Calculated properties

## HfCp(NMe2)3 adsorbed on Si(100)-(2×1), with one H on each dimer atom, adsorbed as the whole molecule, 0.85 per square nanometre
r²SCAN+rVV10 results
shortest nonbonded distance from adsorbate Hf to surface H: 3.32 Å
largest change in Hf-C bond length on adsorption: -0.050 Å
largest change in Hf-N bond length on adsorption: 0.026 Å